compound	symmetry	theory	total magnetic moment per atom [μB per atom]
LaCr(PO4)2	P-3	r²SCAN+U	0.25